Simulation summary

crystal	case	method	remark	result
gallium zinc oxide (amorphous, 5 Ga per 1 Zn)	Ga atom (neighbours O at 1.83, 1.94, 1.98 and 2.20 Å; H at 1.55 Å; nearest metal Ga at 3.00 Å; 1.55 Å from the defect) at interstitial H (charge -1; as H on metal; nearest metals Ga at 1.5 Å, Ga at 2.4 Å, Ga at 2.6 Å, Ga at 3.0 Å and Ga at 3.1 Å)	r2SCAN meta-GGA	such values missed their lab check; a learned potential made the glass; usually not the lowest form at this charge	nuclear quadrupole coupling constant C_Q of ⁷¹Ga -23.4 MHz; quadrupolar asymmetry parameter η_Q 0.78
indium gallium oxide (amorphous, 1 In per 5 Ga)	Ga atom (bonded to 5 O; to 4 O without the defect; 4.00 Å from the defect) at interstitial H (charge +1; as a hydroxyl; nearest metals Ga at 2.4 Å, Ga at 2.5 Å, Ga at 2.9 Å, In at 3.0 Å and Ga at 3.1 Å)	LAK on r2SCAN geometries	such values missed their lab check; a learned potential made the glass; includes a lasting rearrangement of the glass	nuclear quadrupole coupling constant C_Q of ⁷¹Ga -20.6 MHz
a-In–Ga–Zn–O with cation ratio In:Ga:Zn = 1:3:6	Ga atom (bonded to 5 O; 3.44 Å from the defect) at an O vacancy holding one H (charge -1; as H on metal; the missing O was bonded to 1 In, 1 Ga and 2 Zn; nearest metals Zn at 1.9 Å, Zn at 2.0 Å, Ga at 2.0 Å, In at 2.2 Å and Zn at 2.8 Å)	LAK on r2SCAN geometries	such values missed their lab check; a learned potential made the glass; it may ionize in a larger cell; metals trap two of the electrons, and in HSE06 such forms are almost never as stable as charge +1	nuclear quadrupole coupling constant C_Q of ⁷¹Ga -14.6 MHz
gallium zinc oxide (amorphous, 2 Ga per 1 Zn)	Ga atom (bonded to 4 O; 3.38 Å from the defect) at an O vacancy (charge 0; the missing O was bonded to 2 Ga and 1 Zn; nearest metals Zn at 1.5 Å, Ga at 1.6 Å, Ga at 1.8 Å, Ga at 3.1 Å and Ga at 3.3 Å)	r2SCAN meta-GGA	such values missed their lab check; a learned potential made the glass	nuclear quadrupole coupling constant C_Q of ⁷¹Ga 12.8 MHz; quadrupolar asymmetry parameter η_Q 0.43